Calculated properties

compound & space group & system & method & remark & relative energy of the site coordinated by 1 C, 0.6 Å from the fault centre towards the anion-terminated face [eV] & site energy E_site for a position adjacent to 1 C and offset 0.8 Å from the middle of the fault toward the cation-polar face [eV] & site energy E_site for a position adjacent to 1 C and offset 2.1 Å from the middle of the fault toward the cation-polar face [eV] & relative energy of the site coordinated by 1 C, 2.2 Å from the fault centre towards the anion-terminated face [eV] & site energy E_site for a position adjacent to 1 C and offset 2.8 Å from the middle of the fault toward the cation-polar face [eV] & relative energy of the site coordinated by 1 C, 4.7 Å from the fault centre towards the anion-terminated face [eV] \\
\hline
SiC (silicon carbide) & P6_3mc & interstitial H at the quadruple Shockley stacking fault (4,4) on (0001), 4H polytype, Zhdanov notation read toward the Si face, charge state +1, relative to its most stable bulk site on the lower-energy side of the polar fault & r²SCAN (VASP) & not checked against measurements; a relaxation didn't converge; uncertain by about 0.01 eV from the potential step across the fault & 0.322 & 0.134 & 0.159 & 0.137 & 0.127 & 0.074 \\